Computed values

reaction Rh(EtCp)(chd)* + H* → Rh(chd)* + EtCpH* on Rh(211) precovered with 11.2 H per nm², 1.78 nm² cell, EtCpH: 1-ethylcyclopentadiene, chd: 1,3-cyclohexadiene / harmonic transition-state theory on RPBE//rev-vdW-DF2 (remark: an earlier saddle may be higher; may be too fast, as any rise to the separated fragments isn't counted) / log10 of the forward rate constant in s⁻¹ (200 °C, per site at unit coverages): 8.0 / log10 of the forward rate constant in s⁻¹ (300 °C, per site at unit coverages): 9.1 / log10 of the forward rate constant in s⁻¹ (400 °C, per site at unit coverages): 9.9
aniline adsorbed on bare rutile GeO2(110), coverage 0.93 per nm², intact / HSE06-D3//r2SCAN+rVV10 (remark: depends on the slab's thickness) / adsorption energy (negative if bound): -2.26 eV
zinc-blende InP (space group F-43m), N on P's site next to a vacancy of P, charge 0, spin 1/2, about C1 symmetry / PBEsol on HSE06 geometries (remark: this charge is never the stable one) / net spin on all the In atoms: 0.55 electrons / net spin on all the N atoms: 0.09 electrons / net spin on all the P atoms: 0.36 electrons
bare monoclinic-phase ZrO2 (-111) substrate, surface Zr atom (bonded to 6 O, and to O of the adsorbate; 1.3 Å below the adsorbate-free surface's top heavy atom) beside intact adsorbed EtCOOH, coverage 0.75 per nm² / PBEsol ΔSCF on r2SCAN+rVV10 geometries (remark: its lab check passed, but had no case like this; its calibration, in a metal, may not carry over; at best metastable, as a reacted form is lower; a bond of the surface opens; less sure for a transition metal in a compound) / core-level Zr 3d5/2 binding energy (from the vacuum level of the adsorbate-free surface, calibrated to one measured line): 186.50 eV
hydroxylated m-HfO2(-111) slab with 2.3 singly coordinated and 2.3 bridge-bonded OH groups per nm² of surface, O atom (bonded to C, and to Hf of the surface) of intact adsorbed HCHO, coverage 0.76 per nm² / PBEsol ΔSCF on r2SCAN+rVV10 geometries (remark: its lab check passed, but had no case like this; a bond of the surface opens) / core-level O 1s binding energy (from the vacuum level of the adsorbate-free surface, calibrated to one measured line): 535.91 eV / core-level O 1s binding-energy shift (relative to the substrate's own line): 0.57 eV
TiN(111)–orthorhombic Hf0.5Zr0.5O2–TiN(111) sandwich structure with its oxygen content raised by 5.6 atoms/nm², Mg on Hf's site (3.0 Å into the orthorhombic Hf0.5Zr0.5O2 from the electrode's outer plane that the polarization points towards; nearest its centre are Mg at 0.0 Å, O at 2.0 Å and O at 2.1 Å) in a stack / PBEsol on r2SCAN geometries (remark: atoms' shifts narrowly missed their lab check; one small model of the interface; the oxide has a head-to-head domain wall) / initial-state O 1s binding-energy shift caused by the defect (one atom 2.0 Å from the defect's centre): -0.46 eV / initial-state O 1s binding-energy shift caused by the defect (mean over 2 atoms 2.1 Å from the defect's centre, the lower in value of 2 sorts there): -0.59 eV / initial-state O 1s binding-energy shift caused by the defect (one atom 2.1 Å from the defect's centre, the higher in value of 2 sorts there): -0.54 eV / initial-state O 1s binding-energy shift caused by the defect (one atom 2.2 Å from the defect's centre): -0.46 eV / initial-state O 1s binding-energy shift caused by the defect (one atom 2.7 Å from the defect's centre): -0.42 eV / initial-state O 1s binding-energy shift caused by the defect (one atom 3.0 Å from the defect's centre): -0.27 eV
reaction MoBr4(g) + SiHCl3(g) → Mo(SiCl3)Br3(g) + HBr(g) / transition-state theory with Eckart tunneling on ωB97M-V//ωB97X-D3(BJ) (ωB97X-V for some structures) (remark: not checked against measurements) / log10 of the reaction probability per collision (100 °C, high-pressure limit): -25.9 / log10 of the reaction probability per collision (200 °C, high-pressure limit): -21.4 / log10 of the reaction probability per collision (300 °C, high-pressure limit): -18.5 / log10 of the reaction probability per collision (400 °C, high-pressure limit): -16.4
Cu2Al3 (space group P-3m1), free-standing 0.61 nm thick (11-20) film, 3 atomic layers, 300 K, current along [0001] / PBEsol on rescaled r2SCAN geometries (remark: not checked against measurements) / ballistic conductance per width: 4.44 G₀/nm / ballistic conductance per cross-sectional area: 0.559 ×10¹⁵ S/m² / ratio to the bulk's ballistic conductance per area: 0.977 / ratio to the bulk's conductivity (at the same constant relaxation time): 0.866
a-GaZnO (Ga:Zn = 1:5), Zn atom (bonded to 4 O; 3.60 Å from the defect) at interstitial H (charge -1; as H on metal; nearest metals Zn at 1.7 Å, Zn at 1.7 Å, Ga at 2.9 Å, Zn at 3.2 Å and Zn at 3.2 Å) / r2SCAN (remark: not checked against measurements; a learned potential made the glass; usually not the lowest form at this charge; without the cell's charged background, about 0.2 eV higher per unit of positive charge; with the core hole its sign may differ) / initial-state Zn 1s binding-energy shift (relative to its element's mean in the defect-free film): -0.57 eV / initial-state Zn 1s binding-energy shift (relative to the same atom without the defect): -0.02 eV
Si(100)-(2×1):H with one H bonded to each Si of every dimer, band of the wag of H bonded to two B (mixed with the bend of BH bonded to B and Si; wag of BH2 bonded to B; the higher in wavenumber of 2 such; one mode per cell) at the reacting site after the step Si-H* + B2H6 → Si-B2H5* + H2, 1.2 nm² cell / PBEsol (remark: the product may have lower forms) / harmonic wavenumber: 900 cm-1
van der Waals bilayer of monolayer GaSe-type InTe on polar monolayer α-In2Se3-type Ga2Se3, √3×√3 on 2×2 cells, rotated by 30°, the polar layer strained to fit, the polar layer's dipole away from GaSe-type InTe, which lies on its sixfold side / rev-vdW-DF2 (remark: not checked against measurements) / valence band maximum relative to the vacuum above: -5.555 eV / conduction band minimum relative to the vacuum above: -4.934 eV
hydroxylated (0001) surface of α-Al2O3 at a bridging OH coverage of 15.3 nm⁻², band of the symmetric Mo-Cl stretch of Cl bonded to Mo (mixed with the motion of the slab's own bonds; skeletal bend at Mo bonded to three Cl and two O; one mode per cell) at the reacting site after the step O-MoCl4* + H2O → O-MoCl3(OH)* + HCl (earlier: MoCl5 binds at O-H and loses Cl as HCl), 1.4 nm² cell / PBEsol (remark: such values missed their lab check in r2SCAN+rVV10; the product may have lower forms; less sure, as it couples to atoms that were held) / harmonic wavenumber: 345 cm-1
bixbyite In2O3 (space group Ia-3), V_O-Si_In pair, charge +3, C1 symmetry, local vibrational mode: the 2nd highest of 4 / HSE06 at r2SCAN's lattice (remark: its lab check passed, but had no case like this) / harmonic wavenumber: 825 cm-1
adsorbate-free cubic-phase TaN(100) with structural distortion, N atom (bonded to 2 C and Zr, and to Ta of the surface; N-C 1.47 to 1.48 Å, N-Zr 2.18 Å, N-surface Ta 2.34 Å) of intact adsorbed Zr(NEtMe)4, coverage 0.65 per nm² / r2SCAN ΔSCF on r2SCAN+rVV10 geometries (remark: not checked against measurements; the thin slab distorts; the surface is metastable, as it has a lower form; the slab is probably too thin, so it may be 0.4 eV off; the hole is probably overscreened in this small cell) / core-level N 1s binding-energy shift (relative to N bonded to 2 C and Zr in gaseous Zr(NEtMe)4, after adding the adsorbate-free surface's work function): 0.18 eV / final-state (screening) part of the N 1s shift (relative to N bonded to 2 C and Zr in gaseous Zr(NEtMe)4, after adding the adsorbate-free surface's work function): -1.87 eV
amorphous In-Ga-Zn oxide (In:Ga:Zn = 1:3:6), O atom (of a hydroxyl; neighbours Ga at 1.88 Å (which has 4 O), Zn at 2.03 Å (4 O); H at 0.985 Å; 0.99 Å from the defect) at interstitial H (charge -1; as a hydroxyl; nearest metals Zn at 2.2 Å, Zn at 2.4 Å, Ga at 2.4 Å, Zn at 2.7 Å and Zn at 2.8 Å) / r2SCAN (remark: not checked against measurements; a learned potential made the glass; metals trap two of the electrons, and in HSE06 such forms are almost never as stable as charge +1; includes a lasting rearrangement of the glass; without the cell's charged background, about 0.2 eV higher per unit of positive charge; with the core hole its sign may differ) / initial-state O 1s binding-energy shift (relative to its element's mean in the defect-free film): 1.16 eV / initial-state O 1s binding-energy shift (relative to the same atom without the defect): 1.25 eV
a-GaZnO (Ga:Zn = 2:1), O atom (bonded to 2 Ga and 1 Zn at 1.78 to 1.95 Å), defect-free, quenched sample 6 / r2SCAN with semicore states (remark: such values missed their lab check; a learned potential made the glass) / quadrupole coupling C_Q of ¹⁷O: 4.83 MHz
freestanding (111) film of cubic-phase CeO2 (fluorite, space group Fm-3m) with a thickness of 6 cation layers, 1×2 cell, bare, doped with 1 Hf for Ce per 102 Å² cell, dopants in the middle layers / r2SCAN+rVV10 (remark: not checked against measurements; the k-mesh can miss a band edge) / ionisation energy (mean of both faces): 6.59 eV / electron affinity (mean of both faces): 4.47 eV / calculated band gap (counting any surface states): 2.12 eV
heavily Si-doped GaAlAs2 (P-4m2) with 3.12% substitution on the Ga sublattice (3.4×10²⁰ cm⁻³), ordered alloy, periodic array of neutral dopants, at the undoped r2SCAN lattice, no spin-orbit coupling / LAK on r2SCAN geometries (remark: not checked against measurements) / shift of the valence band edge on doping (aligned at the host's cores): -0.023 eV / spectral weight kept by the valence band edge: 99 % / share of the valence band edge on Si: 0.1 % / shift of the conduction band edge on doping (aligned at the host's cores): -0.075 eV / spectral weight kept by the conduction band edge: 94 % / share of the conduction band edge on Si: 4.5 %
C (space group Fd-3m), Pd on C's site, charge 0, spin 1, about C3v symmetry, nucleus: C with 3 C at 1.48 to 1.51 Å and 1 Pd at 1.86 Å, 1.86 Å from the atom with the most spin, mean of 3 alike / PBEsol on HSE06 geometries / isotropic ¹³C hyperfine coupling a: 10.9 MHz / axial ¹³C hyperfine coupling b (A∥ = a + 2b): 17.7 MHz / net spin on the atom (in its Voronoi cell): 0.291 electrons
c-BAs, H_i-V_B pair, charge 0, C3v symmetry, local vibrational mode: the highest of 2, mainly a stretch of As-H / HSE06 at r2SCAN's lattice / harmonic wavenumber (64-site cell, one k-point): 2137 cm-1
the reaction SiF3I* → SiF2I* + F* on Si-terminated HfSi(210) (axes b < c < a) / optB88-vdW//rev-vdW-DF2 (remark: not checked against measurements) / reaction energy (each species adsorbed separately): -1.52 eV
the aqueous cleavage of the Si-N bond of Si(NHSiH3)2(OH)-NHSiH3 (a cluster model of silicon nitride) by water (helped by acetic acid), 3 further explicit waters, etchant at 1 mol/L, an alternative to the lowest path found, associative path / LC-ωPBE-D3(BJ)/SMD//B3LYP-D4 (remark: this method missed its lab check; ωB97M-V's Si-N barriers are far below those from measured etch rates) / Gibbs energy barrier at 25 °C (largest rise from the reactants or any minimum reached first): 63.2 kJ/mol
SiMe3(NHSiMe3) adsorbed on bare TiN(111), ending in Ti, coverage 0.68 per nm², intact / r2SCAN+rVV10 (remark: the slab's magnetism is unchecked; the slab's magnetism is probably much exaggerated; at best metastable, as a reacted form is lower in r2SCAN+rVV10) / shortest bond from adsorbate C to surface Ti: 2.53 Å / shortest bond from adsorbate N to surface Ti: 2.43 Å / shortest bond from adsorbate H to surface Ti: 2.14 Å / largest change in Si-N bond length on adsorption: 0.059 Å / largest change in C-H bond length on adsorption: 0.032 Å / largest change in N-H bond length on adsorption: 0.021 Å
GaP, As_Ga, charge -1, spin 1/2, about C3v symmetry, nucleus: P with 4 Ga at 2.36 to 2.37 Å, 3.68 Å from the atom with the most spin, mean of 3 alike / HSE06 (remark: the isotropic part lacks core polarization) / principal ³¹P hyperfine value (smallest in size): 22.7 MHz / principal ³¹P hyperfine value (middle in size): 23.5 MHz / principal ³¹P hyperfine value (largest in size): 27.9 MHz
α-cristobalite SiO2(101) at a hydroxyl coverage of 4.9 nm⁻² (one OH per silanol Si), reaction O-Si(SiCl3)Cl2* + tBuOH → O-Si(SiCl3)Cl(OtBu)* + HCl (co-reactant's ligand exchange; following O-H* + Si2Cl6 → O-Si(SiCl3)Cl2* + HCl; the grafted Si is bonded to one O of the surface; SiCl3 = trichlorosilyl), 1.63 nm² cell / r2SCAN+rVV10 (remark: not checked against measurements) / adsorption energy before reaction (negative if bound): -0.88 eV / reaction energy (from the separated reactants to the separated products): -0.36 eV / reaction energy (from the separated reactants to the adsorbed products, before desorption): -0.85 eV / desorption energy of the gaseous product: 0.49 eV
splitting of CH3C(O)2CHC(C)O* into co-products CH3C(O)O* and CHC(C)O* on the (100) face of iridium / harmonic transition-state theory on rev-vdW-DF2 (remark: this method missed its lab check on barriers) / log10 of the forward rate constant in s⁻¹ (200 °C): 5.2 / log10 of the forward rate constant in s⁻¹ (300 °C): 6.8 / log10 of the forward rate constant in s⁻¹ (400 °C): 7.8 / log10 of the backward rate constant in s⁻¹ (300 °C, per site at unit coverages): -1.2
a-InZnO (In:Zn = 2:1), In atom (bonded to 6 O at 2.12 to 2.28 Å), defect-free, quenched sample 4 / r2SCAN with semicore states (remark: such values missed their lab check, which had only other elements; a learned potential made the glass) / quadrupole coupling C_Q of ¹¹⁵In: 142 MHz
InP (F-43m) with Sc on 6.25% of the In sites (1.2×10²¹ cm⁻³), periodic array of neutral dopants, at the undoped r2SCAN+rVV10 lattice, no spin-orbit coupling / TASK on r2SCAN geometries (remark: not checked against measurements) / mean energy of the second-lowest Sc d level in the conduction band (above the valence band edge): 4.43 eV / bottom of the second-lowest Sc d level in the conduction band (above the valence band edge): 4.20 eV / top of the second-lowest Sc d level in the conduction band (above the valence band edge): 4.56 eV / filling of the second-lowest Sc d level in the conduction band: 0.0 % / share on Sc of the second-lowest Sc d level in the conduction band: 34 %
pristine Ag(111), ordered monolayer of the sulfonic acid C4H10O3S (R-SO3H → RSO3* + ½ H2, R = butyl) / rev-vdW-DF2 (remark: not checked against measurements; a small difference, which magnifies errors) / reaction energy per added molecule (on going from 3.47 to 3.97 per nm², negative if favourable): -1.6 eV / reaction energy per added molecule (on going from 3.97 to 4.63 per nm², negative if favourable): -0.8 eV
Ge(110) bearing one H per top Ge atom, following adsorption of 2.9 H per nm², 1.36 nm² cell / r2SCAN+rVV10 (remark: a rebuilt layer, which a real surface needn't reach) / mean length of the intact back bonds to Ge before the modification (surface Ge bonded to 1 H of the added atoms): 2.441 Å / mean length of the intact back bonds to Ge after the modification (surface Ge bonded to 1 H of the added atoms): 2.437 Å
a-HfO2/ML-WSe2, Hf atom (bonded to 6 O at 2.04 to 2.29 Å; 3.4 Å from the defect's centre; 5.1 Å into the amorphous HfO2 from the interface) at interstitial H (charge +1; 6.7 Å into the amorphous HfO2 from the interface) in a stack / HSE06 on HSE06+D3(BJ) geometries (remark: one small model of the interface; includes a wider rearrangement of the stack) / intrinsic-atomic-orbital (IAO) charge of Hf (ground state): 1.61 e
water attack on the SiN_x model cluster SiF3-NHSi(OH)3 in the aqueous phase with rupture of the Si–N bond, 3 further explicit waters, in pure water, associative path / PBE0-D3(BJ)/SMD//B3LYP-D4 (remark: this method missed its lab check; ωB97M-V's Si-N barriers are far below those from measured etch rates) / Gibbs energy barrier at 25 °C (largest rise from the reactants or any minimum reached first): 16.7 kJ/mol / log10 of the Eyring rate per bond in s⁻¹ (25 °C, in pure water): 9.9